Simulation summary

Q: What does ωB97M-V//r²SCAN+rVV10 give for the reaction Hf* + F* + NH3(g) → Hf(NH2)* + HF(g) at a top Hf atom (originally bonded to 6 F; already out on the surface, 6.3 Å from its lattice site) on fluorinated monoclinic HfO2(-111), with 18.3 F per nm² (in a rebuilt form of the surface, 1.31 nm² cell) (remark: not checked against measurements; the surface has many rebuilt forms, and lower ones may exist; the surface is metastable, as it has a lower form)?
A: The reaction energy of ligand uptake is 0.84 eV.